First-principles data

Calculations on a N atom occupying an O lattice site (NO) in monoclinic hafnia with r2SCAN yield a metastable transition level above valence band (+4/+3) of 0.51 eV, a metastable transition level above valence band (+3/+2) of 0.35 eV, a metastable transition level above valence band (+2/+1) of 1.09 eV, a metastable transition level above valence band (+1/0) of 0.80 eV and a metastable transition level above valence band (0/-1) of 0.89 eV.